PET-OMat-S+D3(BJ) (machine-learned potential) predicts that GeSi3O8 in C2 (-1.5% biaxial strain in the (001) plane) has a mean atomic volume of 13.6 Å3/atom.

HSE06@PBE predicts that sinoite (Si2N2O) (+3.6% biaxial strain parallel to (010)) has a calculated band-gap energy of 5.81 eV.

PBE predicts that Y2InGaO6 in P-6m2 (+1.2% shear strain between [11-20] and [0001]) has an orientationally averaged effective hole mass (harmonic average) of 1.224 mₑ, an energy relative to the unstrained structure of 0.470 meV atom⁻¹ and a shear stress of 0.922 GPa.

PBE+D3(BJ) predicts that Ga4Te2SeS in P3m1, No. 156 (-1.2% biaxial strain parallel to (0001)) has an energy relative to the unstrained structure of 2.250 meV atom⁻¹ and a mean in-plane stress (negative in compression) of -1.164 GPa.

PBE+U predicts that MgLa4V3O12 in P-1, No. 2 has a maximum site-projected spin moment of 1.860 μB.

PET-OMat-S (machine-learned potential) predicts that FePd3Ni3Al in P-4m2, No. 115 has a c44 of 91.24 GPa.

PBEsol predicts that TaWCo6 in P4/mmm (-2.4% biaxial strain in the (001) plane) has a N(E) within ~0.2 eV of EF of 0.953 states/eV per atom, an energy relative to the unstrained structure of 20.90 meV atom⁻¹ and a mean in-plane stress (negative in compression) of -12.59 GPa.

PBE predicts that ordered Ta0.5Nb0.5P in C2, No. 5 (+1% biaxial strain parallel to (010)) has an a-axis length of 4.775 Å, a cell length b of 11.31 Å, a unit-cell edge length c of 7.545 Å, a theoretical density of 8.650 g/cm3, an average nearest-neighbor distance of 2.542 Å and a smallest first-neighbour distance of niobium of 2.541 Å.

GFN1-xTB (tight binding) predicts that PbSi5C6 in P3m1 (-1.6% biaxial strain in the (10-10) plane) has an energy relative to the unstrained structure of 8.144 meV atom⁻¹ and a mean in-plane stress (negative in compression) of -6.821 GPa.

GW (G0W0@PBE) gives ferroelectric LiNbO3 (+3% biaxial strain parallel to (0001)) a calculated band-gap energy of 4.87 eV. As measured, unstrained LiNbO3 (trigonal, R3c) has a band gap of 4.0 eV.

r2SCAN gives Ge5Si in Imm2, No. 44 (-0.75% biaxial strain parallel to (001)) (remark: without LO-TO splitting) a highest Γ-point phonon frequency of 400 cm⁻¹.

PBEsol predicts that LuFe6Ge3Si3 in P-6m2, No. 187 has a N(E) within ~0.4 eV of EF of 0.819 states/eV per atom, a DOS spin polarization near EF of -45.51 % and a maximum site-projected spin moment of 1.174 μB.